First-principles data

Task: estimate the DFT-HSE06 result for RbKSrCr2O8 (R3m) (+3% biaxial strain in the (0001) plane).
Answer: (0001) out-of-plane strain -1.748 %

Q: What does DFT-r2SCAN give for Zn4Hg3Se3Te4 (R3m) (+2% biaxial strain in the (0001) plane)?
A: The (0001) out-of-plane strain is -1.388 %.

Q: What does DFT-r2SCAN give for Hf2N2Se (No. 194) (biaxial ε∥ = -0.8%, (0001) plane)?
A: The (0001) out-of-plane strain is 0.558 %.

Task: estimate the DFT-r2SCAN result for Au2AgIn2Sn (R3m) (-3.6% biaxial strain in the (0001) plane).
Answer: (0001) out-of-plane strain 5.077 %

Task: estimate the DFT-HSE06 result for CaSnC2O6 (No. 148) (biaxial ε∥ = +1.5%, (0001) plane).
Answer: (0001) out-of-plane strain -2.219 %

Q: What does DFT-PBEsol give for NaNCO (R3m) (+2.4% biaxial strain in the (0001) plane)?
A: The (0001) out-of-plane strain is -1.072 %.

Q: What does DFT-r2SCAN give for InSnO3 (No. 162) (biaxial ε∥ = -1.6%, (0001) plane)?
A: The (0001) out-of-plane strain is 1.608 %.

Q: What does r²SCAN+rVV10 give for Pb2Se3 (No. 167) (biaxial ε∥ = -1%, (0001) plane)?
A: The (0001) out-of-plane strain is 1.294 %.

Q: What does DFT-r2SCAN give for Nb3MoN4 (No. 187) (biaxial ε∥ = +1.5%, (0001) plane)?
A: The (0001) out-of-plane strain is -0.842 %.

Task: estimate the DFT-r2SCAN result for In4Al3NAs6 (No. 160) (biaxial ε∥ = +4.5%, (0001) plane).
Answer: (0001) out-of-plane strain -2.337 %

Q: What does DFT-HSE06 give for ordered Ba0.8Ca0.2Te (No. 166) (biaxial ε∥ = -1.5%, (0001) plane)?
A: The (0001) out-of-plane strain is 1.490 %.

Q: What does DFT-PBEsol give for Ti3VCrN5 (No. 160) (biaxial ε∥ = +1%, (0001) plane)?
A: The (0001) out-of-plane strain is -0.812 %.

Q: What does r²SCAN+D3(BJ) give for Sb3AsS3 (R-3m) (-0.75% biaxial strain in the (0001) plane)?
A: The (0001) out-of-plane strain is 1.133 %.

Q: What does HSE06+D3 give for Ga3Se2S (P3m1) (-0.75% biaxial strain in the (0001) plane)?
A: The (0001) out-of-plane strain is 0.568 %.

Q: What does DFT-HSE06 give for Rb3SbF6 (R3) (-2% biaxial strain in the (0001) plane)?
A: The (0001) out-of-plane strain is 2.419 %.

Task: estimate the DFT-r2SCAN result for C14 YOs2 (biaxial ε∥ = +2.4%, (0001) plane).
Answer: (0001) out-of-plane strain -3.316 %

Q: What does DFT-PBEsol give for rhombohedral erbium oxyfluoride (biaxial ε∥ = +2%, (0001) plane)?
A: The (0001) out-of-plane strain is -1.885 %.

Q: What does DFT-HSE06 give for Mg3Hg2SeTe4 (No. 160) (biaxial ε∥ = +1%, (0001) plane)?
A: The (0001) out-of-plane strain is -0.767 %.

Q: What does DFT-r2SCAN give for InMgSb (No. 160) (biaxial ε∥ = -2.4%, (0001) plane)?
A: The (0001) out-of-plane strain is 2.589 %.

Q: What does DFT-PBEsol give for RuCo3GeSi3 (R3) (-1% biaxial strain in the (0001) plane)?
A: The (0001) out-of-plane strain is 0.833 %.

Task: estimate the DFT-PBEsol result for CaCd2P2 (No. 164) (biaxial ε∥ = +2%, (0001) plane).
Answer: (0001) out-of-plane strain -1.369 %

Q: What does HSE06+D3 give for Ca2Al2Te5 (P-3m1) (+1.6% biaxial strain in the (0001) plane)?
A: The (0001) out-of-plane strain is -1.063 %.

Task: estimate the r²SCAN+rVV10 result for Nb2SSeTe2 (P3m1) (+0.5% biaxial strain in the (0001) plane).
Answer: (0001) out-of-plane strain -0.214 %

Task: estimate the DFT-r2SCAN result for NbMo3CN3 (P3m1) (+2.4% biaxial strain in the (0001) plane).
Answer: (0001) out-of-plane strain -1.353 %

Task: estimate the r²SCAN+D3(BJ) result for Sb3Ga3N5As (No. 156) (biaxial ε∥ = +1%, (0001) plane).
Answer: (0001) out-of-plane strain -0.616 %

Q: What does r²SCAN+rVV10 give for CrP2Se6 (R3) (-3% biaxial strain in the (0001) plane)?
A: The (0001) out-of-plane strain is 1.639 %.

Q: What does HSE06+D3 give for BTe3O3F15 (No. 176) (biaxial ε∥ = -1.5%, (0001) plane)?
A: The (0001) out-of-plane strain is 0.171 %.

Q: What does DFT-r2SCAN give for Ba2CoZnO2S2 (No. 156) (biaxial ε∥ = +1.2%, (0001) plane)?
A: The (0001) out-of-plane strain is -1.125 %.

Task: estimate the HSE06+D3 result for InSiTe3 (No. 162) (biaxial ε∥ = +0.5%, (0001) plane).
Answer: (0001) out-of-plane strain -0.221 %

Task: estimate the DFT-r2SCAN result for Zr6IrSb2 (No. 189) (biaxial ε∥ = +1.2%, (0001) plane).
Answer: (0001) out-of-plane strain -0.988 %

Q: What does DFT-r2SCAN give for UBi2O6 (P-3m1) (+1% biaxial strain in the (0001) plane)?
A: The (0001) out-of-plane strain is -1.024 %.

Q: What does DFT-r2SCAN give for GST124 (No. 166) (biaxial ε∥ = +3%, (0001) plane)?
A: The (0001) out-of-plane strain is -3.982 %.